Task: estimate the r2SCAN+rVV10 result for CrSbSe4 (space group C2/m).
Answer: exfoliation energy 19.1 meV/Å², exfoliation energy 77 meV/atom, exfoliation energy from a better stacking 19.5 meV/Å², layer states at Fermi level 0.23 per eV per atom and layer work function 6.02 eV

Q: What does r2SCAN meta-GGA give for a random solid solution of Zr2Si0.25Rh0.75 (space group I4/mcm)?
A: The mean nearest neighbour distances (Zr–Si) is 2.81 Å, the mean nearest neighbour distances (Zr–Rh) is 2.82 Å, the mean nearest neighbour distances (Si–Si) is 2.73 Å, the mean nearest neighbour distances (Si–Rh) is 2.71 Å and the mean nearest neighbour distances (Rh–Rh) is 2.77 Å.

Q: What does r2SCAN+rVV10 with HSE06 band edges give for Cs vacancy in CsGaSe3 (space group P21/c) (remark: further charges may be stable)?
A: The unpaired electrons (charge 0) is 1 and the unpaired electrons (charge -1) is 0.00.

Q: What does r2SCAN meta-GGA give for a neutral Al vacancy defect in scandium aluminum nitride (Sc3AlN) (space group Pm-3m) (Al-rich)?
A: The formation energy is 4.06 eV.

Task: estimate the r2SCAN meta-GGA result for the (100) surface of TaVO5 (space group P21/c) (ending in O over V and O, from the bulk band edges).
Answer: electron affinity 6.19 eV

Task: estimate the r2SCAN+U result for paraelectric hexagonal yttrium manganite(10-10) (MnO2 termination above Y2O2).
Answer: moment within spheres of topmost atoms (Mn) 3.19 μB

Task: estimate the r2SCAN with HSE06 band edges result for Co incorporated on the Al sublattice in sillimanite (Al2SiO5) (site 4a at 0 0 0).
Answer: emission width at 300 K (electron capture at charge +1) 0.68 eV

Task: estimate the r2SCAN meta-GGA result for triclinic copper tungstate.
Answer: nearest neighbours (W–O) 1.77 Å and nearest neighbours (Cu–O) 1.93 Å

Task: estimate the r2SCAN meta-GGA result for the (100) surface of dysprosium manganese boride (DyMnB4) (space group Pbam) (B (out of DyMnB) termination above B, DyMn (out of DyMnB), B, B, B, B, DyMnB, B, B, DyMnB and B).
Answer: mean surface energy 3.04 J/m² and mean tensile surface stress averaged over directions 1.5 N/m

Q: What does r2SCAN+rVV10 with HSE06 band edges give for a Bi vacancy defect in strontium magnesium bismuth antimonide (Sr2MgBiSb) (space group Cmc2_1)?
A: The emission width at 300 K (hole capture at charge 0) is 0.26 eV.

Q: What does r2SCAN with HSE06 band edges give for a S vacancy defect in strontium thiocyanate (space group C2/c) (in equilibrium with the phases into which the crystal would decompose) (remark: further charges may be stable)?
A: The formation energy with Fermi level in mid gap is 1.51 eV.

Task: estimate the r2SCAN meta-GGA result for the (011) surface of BaCa14Mg (space group Amm2) (ending in 4 Ca over BaCa3 and, on the other side, ending in Ca3Mg over 4 Ca).
Answer: mean surface energy 0.50 J/m² and mean tensile surface stress averaged over directions 0.0 N/m

Task: estimate the r2SCAN+rVV10 result for the (100) surface of In7AlAs8 (space group F-43m) (ending in half a plane of In over 4 As).
Answer: surface energy 0.88 J/m²

Q: What does r2SCAN meta-GGA give for chalcopyrite CaGeN2?
A: The nearest neighbours (Ge–N) is 1.87 Å and the nearest neighbours (Ca–N) is 2.41 Å.

Q: What does RPA+ on HSE06's orbitals give for diffusion of interstitial Ti in diamond-cubic silicon (q=+1, unpaired electrons: 3)?
A: The migration barrier (in all three dimensions) is 1.96 eV.

Task: estimate the r2SCAN+rVV10 with HSE06 band edges result for Sb incorporated on the Sn sublattice in alpha-tin selenide (space group Pnma) (in the growth that favours it most) (remark: further charges may be stable).
Answer: formation energy with Fermi level at valence band top (charge +1) -0.25 eV and formation energy with Fermi level at valence band top (charge 0) 0.79 eV